Q: What does PET-OMAD-S (machine-learned potential) give for the neutral zinc self-interstitial (Zn_i) in ordered Hg0.5Zn0.5Te (space group P-4m2) (relative to the pure elements, supercell of 32 atoms)?
A: The defect formation energy is 1.1 eV.

Task: estimate the PBE result for the neutral copper interstitial (Cu_i) in WO3 (space group Cmmm) ((110) biaxial strain ε = +0.75%, 32-atom cell, W-rich limit) (remark: doubtful: it includes the strain energy of another functional's geometry).
Answer: defect formation energy 1.0 eV

Q: What does r2SCAN give for a neutral O vacancy (site 3 of 6) in SiCO4 (space group P2) (36-atom cell, from the pure elements) (remark: doubtful: it includes the strain energy of another functional's geometry)?
A: The defect formation energy is 5.2 eV.

Q: What does PET-OMAD-S (machine-learned potential) give for a neutral Sn vacancy (next to 6 S) in Sn2S3Te (space group P3m1) (24-atom cell, from the pure elements) (remark: doubtful: it includes the strain energy of another functional's geometry)?
A: The defect formation energy is 3.1 eV.

Q: What does PBE+D3(BJ) give for a neutral selenium vacancy (V_Se) (next to 3 W) in TaWS2Se2 (space group P3m1) (relative to the pure elements, supercell of 24 atoms)?
A: The defect formation energy is 3.4 eV.

Task: estimate the PBE+D3 result for a neutral indium vacancy (V_In) in WZ InP (indium-rich, 36 atoms/cell) (remark: doubtful: it includes the strain energy of another functional's geometry).
Answer: defect formation energy 4.3 eV

Q: What does PET-OMat-S+D3(BJ) (machine-learned potential) give for a neutral Li interstitial in ZnSiN2 (space group R3m) (28-atom cell, from the pure elements)?
A: The defect formation energy is -0.1 eV.

Q: What does LDA give for a neutral oxygen vacancy (V_O) (site 3 of 3) in ordered Sn0.75Ge0.25O2 (space group Cmmm) (relative to the pure elements, supercell of 24 atoms) (remark: doubtful: it includes the strain energy of another functional's geometry)?
A: The defect formation energy is 4.0 eV.

Task: estimate the SCAN result for a neutral C vacancy (next to 1 Si and 3 Zr) in ZrSiC2 (space group P3m1) (32-atom cell, from the pure elements) (remark: doubtful: it includes the strain energy of another functional's geometry).
Answer: defect formation energy 1.4 eV

Q: What does PET-OMat-S+D3(BJ) (machine-learned potential) give for a neutral Cu interstitial in 2H-WSe2 (space group P63/mmc) (24-atom cell, Se-rich)?
A: The defect formation energy is 1.6 eV.

Q: What does PBE give for a neutral germanium-on-silicon antisite defect (Ge_Si) (site 3 of 3) in ordered SnGe0.5Si1.5N4 (space group Pm) (relative to the pure elements, supercell of 28 atoms) (remark: doubtful: it includes the strain energy of another functional's geometry)?
A: The defect formation energy is 2.5 eV.

Task: estimate the SevenNet-0 (machine-learned potential) result for a neutral oxygen vacancy (V_O) in CdO (space group F-43m) (oxygen-rich, 32 atoms/cell).
Answer: defect formation energy 2.6 eV

Q: What does PBEsol+D3 give for a neutral zinc vacancy (V_Zn) (site 1 of 2) in ordered Cd0.5Zn0.5O (space group P3m1) (relative to the pure elements, supercell of 32 atoms) (remark: doubtful: it includes the strain energy of another functional's geometry)?
A: The defect formation energy is 6.3 eV.

Q: What does LDA give for the neutral copper interstitial (Cu_i) in TaMoSe3Te (space group P3m1) (relative to the pure elements, supercell of 24 atoms) (remark: doubtful: it includes the strain energy of another functional's geometry)?
A: The defect formation energy is 0.8 eV.

Task: estimate the PBE result for a neutral sulfur-on-tellurium antisite defect (S_Te) in Ce2S2Te (space group P-3m1) (relative to the pure elements, supercell of 30 atoms).
Answer: defect formation energy -0.3 eV

Task: estimate the PBEsol result for a neutral copper-on-aluminum antisite defect (Cu_Al) in D0a Cu3Al (aluminum-rich, 32 atoms/cell).
Answer: defect formation energy 1.1 eV